Task: estimate the HSE06 result for Y₃Sc₂GaN₆ (Cmmm).
Answer: volume per atom 12.8 Å^3/atom